Calculated properties

Q: What does r2SCAN+rVV10 give for a single H<sub>2</sub> molecule on a free-standing h-BN monolayer with a pore formed by removing one six-membered ring and passivating each of the 6 edge atoms with one H (remark: r2SCAN+rVV10 missed its lab check on the few such cases measured)?
A: The saddle-point energy for passage through the sheet, referenced to the gas phase is 0.64 eV, the physisorption energy (negative if bound) is -0.045 eV and the E<sub>a</sub> for membrane permeation (from the physisorbed state) is 0.68 eV.

Q: What does RPBE-D3(0) on r2SCAN+rVV10 geometries give for one NH3 molecule on free-standing graphene with a six-atom hole (one ring) (remark: r2SCAN+rVV10 missed its lab check on the few such cases measured; one such state, which may not be the lowest)?
A: The energy relative to the free gas (dissociated and chemisorbed) is -8.12 eV.